First-principles data

Compound; Space group; Case; Functional; Remark; Result
SrZrO3(0 1 0); C2/c; slab thickness = 10.0 Å; HSE06; -; surface energy 1.15 J/m²
K4InBrCl4; Cm; -; vdW-DF2; doubtful; mean electron mass 0.68 electron masses
Ti3Ag3S8; R-3m; neutral S vacancy (next to 1 Ag and 3 Ti), 28-atom cell; HSE06; doubtful: the average over energy may be far from the value at the Fermi level itself, and can even change the other way; density of states within about 0.4 eV of the Fermi level 0.283 states/eV per atom
Be2CuGaSe4; I-42m; -; PBEsol; -; "elastic constant C33 113.5 GPa; elastic constant C44 51.53 GPa; Poisson's ratio (Hill average) 0.280; longitudinal speed of sound in a polycrystal 5.047 km/s; transverse speed of sound in a polycrystal 2.788 km/s; elastic Debye temperature 345.1 K"
Ca4GeS5(1 0 0); I4; slab thickness = 4.4 Å; r²SCAN; -; surface energy 0.63 J/m²
Rh3Pd; P4/mmm; ruthenium on the rhodium site (RuRh) (next to 12 Rh), site fraction 1/24; HSE06; -; density of states within about 0.4 eV of the Fermi level 0.995 states/eV per atom
In2Al2As2PSb; Cm; -; SevenNet-l3i5+D3(BJ) (machine-learned potential); -; volume 26.2 Å³ per atom
Sr2Zn5Sn3; Cmm2; -; HISS; -; density of states within about 0.4 eV of the Fermi level 0.211 states/eV per atom
Pb4Sn4Se3Te5; Cm; germanium on the lead site (GePb) (site 1 of 3), site fraction 1/8; r²SCAN; -; substitution energy 1.05 eV
HfZrTiPd2Ni2As4; Pm; -; r²SCAN; -; "lattice constant a 6.446 Å; lattice constant b 3.822 Å; lattice constant c 7.368 Å"
ZrWMoN2; Cc; -; r²SCAN; -; density of states within about 0.2 eV of the Fermi level 0.383 states/eV per atom
PdNi2AuIn6; Pm; -; r²SCAN; -; mean distance from Ni to its 11 nearest neighbours 2.838 Å
Cs2Cu6S2TeSe; Cm; -; PBEsol; -; energy of formation -0.40 eV per atom
AuCu4Sn3; Pmm2; neutral Sn-on-Au antisite, 32-atom cell, from the pure elements; MACE-MPA-0 (machine-learned potential); -; defect formation energy -0.32 eV
Ca5N2SeS; Cm; -; HSE06; -; "density 2.939 g/cm³; mean distance to the nearest neighbour 2.484 Å; mean distance from Se to its 7 nearest neighbours 2.962 Å; mean distance from S to its 7 nearest neighbours 2.915 Å"
Cd4SnSTe2Se2; C2/m; -; HSE06; -; calculated band gap 0.00 eV